{"compound": "Ca2PtN2", "space_group": "I4/mmm", "method": "r2SCAN", "magnetization M [Bohr magnetons per atom]": 0.00}
{"compound": "Ta6Nb5", "space_group": "C2/m", "method": "r2SCAN", "N(E_F) including spin-orbit coupling [per eV per atom]": 1.28, "SOC-corrected cohesive energy [eV per atom]": 6.99}